Au (fcc) sigma-9 (221)[1-10] symmetric tilt boundary containing Bi (on the Au site under the strongest compression, 1 solute/0.77 nm²) was studied in r2SCAN (remark: this method missed its lab check), where its segregation energy relative to a substitutional site in bulk Au (negative = favorable segregation) equals -0.06 eV.